According to SCAN, ordered Ge0.5Si0.5O2 (space group Cmmm) (in the unit cell of SnSiO4) has a mh* (harmonic average over directions) of 1.425 m_0.
According to r2SCAN, WMoO6 (space group P4/mmm) (remark: doubtful) has an electron effective mass m* of 0.24 m_0.